Calculated properties

We ran r2SCAN + spin-orbit coupling on holes in monoclinic CaTiGeO₅ (space group C2/c) and found that its thermopower at 300 K for a doping level of 1e+18 cm⁻³ is 728 μV K⁻¹, its thermopower at 300 K for a doping level of 1e+19 cm⁻³ is 530 μV K⁻¹, its thermopower at 300 K for a doping level of 1e+20 cm⁻³ is 334 μV K⁻¹ and its thermopower at 300 K for a doping level of 1e+21 cm⁻³ is 154 μV K⁻¹.
When electrons in FeB-type hafnium monosilicide is calculated with r2SCAN + spin-orbit coupling (remark: The undoped crystal's own electrons and holes change the coefficient by 10 μV/K or more up to 10²¹ per cm³ at 300 K, up to 10²¹ at 600 K and up to 10²¹ at 900 K, and the second set's often at heavier doping and lower temperature too. Those values hang on the overlap, and on giving electrons and holes the same relaxation time. HSE06 gives these bands no gap), the thermopower at 300 K for a doping level of 1e+18 cm⁻³ is -19 μV K⁻¹, the thermopower at 300 K for a doping level of 1e+19 cm⁻³ is -19 μV K⁻¹, the thermopower at 300 K for a doping level of 1e+20 cm⁻³ is -20 μV K⁻¹ and the thermopower at 300 K for a doping level of 1e+21 cm⁻³ is -20 μV K⁻¹.
We ran r2SCAN + spin-orbit coupling on holes in orthorhombic ZrPdGe (space group Pnma) (remark: The undoped crystal's own electrons and holes change the coefficient by 10 μV/K or more up to 10²⁰ per cm³ at 300 K, up to 10²¹ at 600 K and up to 10²¹ at 900 K, and the second set's often at heavier doping and lower temperature too. Those values, of which some even have their sign reversed, hang on the overlap, and on giving electrons and holes the same relaxation time. HSE06 gives these bands no gap) and found that its thermopower at 300 K for a doping level of 1e+18 cm⁻³ is -24 μV K⁻¹, its thermopower at 300 K for a doping level of 1e+19 cm⁻³ is -23 μV K⁻¹, its thermopower at 300 K for a doping level of 1e+20 cm⁻³ is -4 μV K⁻¹ and its thermopower at 300 K for a doping level of 1e+21 cm⁻³ is 56 μV K⁻¹.
When electrons in monoclinic Dy(OH)₂Cl (space group P2₁/m) is calculated with DFT-HSE06, the thermopower at 300 K for a doping level of 1e+18 cm⁻³ is -484 μV K⁻¹, the thermopower at 300 K for a doping level of 1e+19 cm⁻³ is -288 μV K⁻¹, the thermopower at 300 K for a doping level of 1e+20 cm⁻³ is -118 μV K⁻¹ and the thermopower at 300 K for a doping level of 1e+21 cm⁻³ is -38 μV K⁻¹.